DFT results

When L12 Pt3In (Pm-3m) is calculated with LDA, the electronic density of states at the Fermi level N(E_F) is 0.790 states/eV per atom and the Fermi-surface average of v_F is 3.917 10⁵ m/s.
When tetragonal Mg₇La (P4/mmm) (-1% biaxial strain in the (001) plane) is calculated with PBEsol, the electronic density of states at the Fermi level N(E_F) is 0.533 states/eV per atom, the E_strain is 0.753 meV/atom and the mean in-plane stress σ_∥ (positive = tensile) is -0.548 GPa.
We ran RPBE on orthorhombic Hf₃Ti₃PtAl₂ (Amm2) and found that its electronic density of states at the Fermi level N(E_F) is 0.959 states/eV per atom.
When trigonal ZrSeTe (P3m1) (at 2 GPa) is calculated with PBE+D3(BJ), the electronic density of states at the Fermi level N(E_F) is 0.296 states/eV per atom and the Fermi-surface average of v_F is 4.465 10⁵ m/s.
We ran optB88-vdW on hexagonal manganese selenide (P6₃/mmc) (remark: not the ground state) and found that its electronic density of states at the Fermi level N(E_F) is 0.733 states/eV per atom, its Fermi-surface average of v_F is 3.351 10⁵ m/s, its spin polarization near E_F is 25.99 % and its largest single-site spin moment (m_max) is 4.341 μB.
When tetragonal indium antimonide (P4/nmm) (on the lattice of InBi) is calculated with r²SCAN+rVV10 (remark: doubtful), the electronic density of states at the Fermi level N(E_F) is 0.266 states/eV per atom and the Fermi-surface average of v_F is 6.082 10⁵ m/s.
When tetragonal Ti₂Fe₄SnC (P4/mmm) is calculated with PBE, the electronic density of states at the Fermi level N(E_F) is 0.189 states/eV per atom.
When monoclinic HgPb₂Sn (Cm) (at 1.5 GPa) is calculated with PBEsol, the electronic density of states at the Fermi level N(E_F) is 0.487 states/eV per atom and the Fermi-surface average of v_F is 10.58 10⁵ m/s.
When hexagonal PtNiSi (P6₃/mmc) (at 5 GPa) is calculated with WC, the electronic density of states at the Fermi level N(E_F) is 0.516 states/eV per atom.
We ran revPBE on tetragonal RuNiGa₂ (P4/mmm) (+3% shear strain between [100] and [001]) and found that its electronic density of states at the Fermi level N(E_F) is 0.361 states/eV per atom, its Fermi-surface average of v_F is 5.296 10⁵ m/s, its E_strain is 3.293 meV/atom and its shearing stress is 2.401 GPa.
When Sr2ZrNbO6 (P4/mmm) (on the lattice of Sr2ZrVO6) is calculated with PBE, the electronic density of states at the Fermi level N(E_F) is 0.227 states/eV per atom.
We ran r²SCAN+SOC on orthorhombic TiTa (Cmmm) and found that its electronic density of states at the Fermi level N(E_F) is 1.667 states/eV per atom and its Fermi-surface average of v_F is 3.501 10⁵ m/s.